Computed values

At the AM05 level, Ga2AlN3 (space group Cm) shows a direction-averaged hole mass mh (harmonic mean) of 0.516 m_e. At the DFT (PBEsol) level, Ba2SrTi3O9 (space group Cmmm) (remark: doubtful) shows a direction-averaged hole mass mh (harmonic mean) of 1.132 m_e.